When MgZn2As2 in No. 164 (temperature: 300) is calculated with DFT-r2SCAN, the c-axis lattice thermal conductivity at 300 K from the Boltzmann transport equation with r2SCAN is 1.79 W/m·K. We ran DFT-r2SCAN on ordered In0.75Ga0.25P in No. 121 (temperature: 300) and found that its c-axis lattice thermal conductivity at 300 K from the Boltzmann transport equation with r2SCAN is 40.55 W/m·K. When Cu2BeSiTe4 in No. 82 (temperature: 300) is calculated with DFT-r2SCAN, the c-axis lattice thermal conductivity at 300 K from the Boltzmann transport equation with r2SCAN is 11.35 W/m·K. When BaMg2S3 in No. 12 (temperature: 300, grain: 20) is calculated with DFT-r2SCAN, the c-axis lattice thermal conductivity at 300 K from the Boltzmann transport equation with r2SCAN is 1.69 W/m·K. When Cu2CdSiSe4 in No. 121 (temperature: 300) is calculated with DFT-r2SCAN, the c-axis lattice thermal conductivity at 300 K from the Boltzmann transport equation with r2SCAN is 3.03 W/m·K. We ran DFT-r2SCAN on MgGa2SnN4 in No. 31 (temperature: 300) and found that its c-axis lattice thermal conductivity at 300 K from the Boltzmann transport equation with r2SCAN is 62.62 W/m·K. When RbSbTeO6 in No. 74 (temperature: 300) is calculated with DFT-r2SCAN, the c-axis lattice thermal conductivity at 300 K from the Boltzmann transport equation with r2SCAN is 3.00 W/m·K. When CuMgInTe3 in No. 20 (temperature: 300) is calculated with DFT-r2SCAN, the c-axis lattice thermal conductivity at 300 K from the Boltzmann transport equation with r2SCAN is 7.17 W/m·K. We ran DFT-r2SCAN on Ga3BO6 in Pnma (temperature: 300) and found that its c-axis lattice thermal conductivity at 300 K from the Boltzmann transport equation with r2SCAN is 6.10 W/m·K. We ran r2SCAN+D4 on Ge2Te3 in No. 5 (temperature: 300) and found that its c-axis lattice thermal conductivity at 300 K from the Boltzmann transport equation with r2SCAN is 0.35 W/m·K. We ran DFT-r2SCAN on Hf2TiO6 in No. 60 (temperature: 300) and found that its c-axis lattice thermal conductivity at 300 K from the Boltzmann transport equation with r2SCAN is 4.46 W/m·K. When Cd2SnGeP4 in I-4 (temperature: 300, grain: 1) is calculated with r2SCAN+rVV10, the c-axis lattice thermal conductivity at 300 K from the Boltzmann transport equation with r2SCAN is 12.45 W/m·K. We ran DFT-r2SCAN on MgZn2BeO4 in Pmn21 (temperature: 300) and found that its c-axis lattice thermal conductivity at 300 K from the Boltzmann transport equation with r2SCAN is 22.10 W/m·K. When chalcopyrite CuInS2 (temperature: 300) is calculated with DFT-r2SCAN, the c-axis lattice thermal conductivity at 300 K from the Boltzmann transport equation with r2SCAN is 9.65 W/m·K. Experiment gives it a thermal conductivity of 0.037 W/(cm K) (chalcopyrite). When BaGeTeO6 in No. 149 (temperature: 300) is calculated with DFT-r2SCAN, the c-axis lattice thermal conductivity at 300 K from the Boltzmann transport equation with r2SCAN is 4.65 W/m·K. When HfSnO4 in No. 13 (temperature: 300) is calculated with DFT-r2SCAN, the c-axis lattice thermal conductivity at 300 K from the Boltzmann transport equation with r2SCAN is 17.93 W/m·K. We ran r2SCAN+rVV10 on AgZn2GaS4 in No. 82 (temperature: 300) and found that its c-axis lattice thermal conductivity at 300 K from the Boltzmann transport equation with r2SCAN is 3.54 W/m·K. We ran r2SCAN+rVV10 on In4AsP3 in I-42m (temperature: 300) and found that its c-axis lattice thermal conductivity at 300 K from the Boltzmann transport equation with r2SCAN is 37.11 W/m·K. When Th2(CN2)N2 in P-3m1 (temperature: 300) is calculated with DFT-r2SCAN, the c-axis lattice thermal conductivity at 300 K from the Boltzmann transport equation with r2SCAN is 3.84 W/m·K and the lattice thermal conductivity enhancement on isotopic purification at 300 K (r2SCAN) is 0.03 %. We ran DFT-r2SCAN on ordered Cd0.2Zn0.8Te in No. 82 (temperature: 300) and found that its c-axis lattice thermal conductivity at 300 K from the Boltzmann transport equation with r2SCAN is 7.94 W/m·K. We ran r2SCAN+rVV10 on MgGa2S4 in No. 82 (temperature: 300) and found that its c-axis lattice thermal conductivity at 300 K from the Boltzmann transport equation with r2SCAN is 13.00 W/m·K. We ran r2SCAN+rVV10 on Zn3In2Te6 in No. 5 (temperature: 300) and found that its c-axis lattice thermal conductivity at 300 K from the Boltzmann transport equation with r2SCAN is 3.88 W/m·K. When Al4SiC4 in No. 62 (temperature: 300) is calculated with r2SCAN+rVV10, the c-axis lattice thermal conductivity at 300 K from the Boltzmann transport equation with r2SCAN is 16.90 W/m·K. When Rb2CuTaTe4 in No. 70 (temperature: 300) is calculated with r2SCAN+rVV10, the c-axis lattice thermal conductivity at 300 K from the Boltzmann transport equation with r2SCAN is 0.25 W/m·K. When MgGa2SiN4 in Pmn21 (temperature: 300, grain: 20) is calculated with r2SCAN+rVV10, the c-axis lattice thermal conductivity at 300 K from the Boltzmann transport equation with r2SCAN is 77.61 W/m·K. When Cu2ZnSiTe2Se2 in No. 1 (temperature: 300) is calculated with DFT-r2SCAN, the c-axis lattice thermal conductivity at 300 K from the Boltzmann transport equation with r2SCAN is 5.36 W/m·K. When ordered Mg0.8Zn0.2Se in No. 36 (temperature: 300) is calculated with r2SCAN+rVV10, the c-axis lattice thermal conductivity at 300 K from the Boltzmann transport equation with r2SCAN is 13.00 W/m·K. We ran DFT-r2SCAN on Y2O2Te in No. 15 (temperature: 300) and found that its c-axis lattice thermal conductivity at 300 K from the Boltzmann transport equation with r2SCAN is 6.24 W/m·K and its lattice thermal conductivity enhancement on isotopic purification at 300 K (r2SCAN) is 0.85 %. When ordered GaAs0.5P0.5 in No. 115 (temperature: 300) is calculated with DFT-r2SCAN, the c-axis lattice thermal conductivity at 300 K from the Boltzmann transport equation with r2SCAN is 30.63 W/m·K. In experiments on GaAs0.5P0.5 (alloy, F-43m), the thermal conductivity is 0.14 W/(cm K), or 14 W/(m K) (polycrystal, 273 K, Te-, Se- or Si-doped, n = 2-4e18 cm-3). We ran DFT-r2SCAN on Ag2MgGeS4 in No. 7 (temperature: 300) and found that its c-axis lattice thermal conductivity at 300 K from the Boltzmann transport equation with r2SCAN is 0.59 W/m·K. We ran DFT-r2SCAN on delafossite CuGaO2 in No. 166 (temperature: 300) and found that its c-axis lattice thermal conductivity at 300 K from the Boltzmann transport equation with r2SCAN is 42.76 W/m·K. When ZnAs2 in P21/c (temperature: 300) is calculated with DFT-r2SCAN, the c-axis lattice thermal conductivity at 300 K from the Boltzmann transport equation with r2SCAN is 10.26 W/m·K and the lattice thermal conductivity enhancement on isotopic purification at 300 K (r2SCAN) is 1.27 %.